## Ta₂NbMo₉ (Immm, #71)
r2SCAN results
mean separation ⟨d⟩ between tantalum and its 8 closest neighbors: 2.758 Å

## Ta₃V₂Ni (Cmmm, #65)
r2SCAN results
mean separation ⟨d⟩ between tantalum and its 8 closest neighbors: 2.703 Å

## ScTa₆Nb₂ (Immm, #71)
r2SCAN results
mean separation ⟨d⟩ between tantalum and its 8 closest neighbors: 2.879 Å

## Sc₂ZrTaNi₈Ga₄ (Imm2, #44)
r2SCAN results
mean separation ⟨d⟩ between tantalum and its 8 closest neighbors: 2.607 Å

## ordered Ta₀.₅Nb₀.₅Mo₅ (C2/m, #12)
r2SCAN results
mean separation ⟨d⟩ between tantalum and its 8 closest neighbors: 2.754 Å
mean separation ⟨d⟩ between niobium and its 8 closest neighbors: 2.750 Å